Q: What does DFT (r2SCAN) give for Sc2AgC (space group R-3m, #166)?
A: The plasma frequency is 3.41 eV, the RMS Fermi velocity is 4.32 ×10⁵ m/s, the ρ_0λ product is 21.5 ×10⁻¹⁶ Ω m², the minimum unscreened plasma frequency is 2.38 eV, the largest principal plasma frequency is 3.82 eV and the resistivity scaling figure of merit ρλ for the best axis is 18.6 ×10⁻¹⁶ Ω m².

Task: estimate the DFT (r2SCAN) result for CaMgIn (space group P-62m, #189).
Answer: plasma frequency 3.35 eV, RMS Fermi velocity 6.78 ×10⁵ m/s, ρ_0λ product 34.0 ×10⁻¹⁶ Ω m², minimum unscreened plasma frequency 1.15 eV, largest principal plasma frequency 5.57 eV and resistivity scaling figure of merit ρλ for the best axis 13.2 ×10⁻¹⁶ Ω m²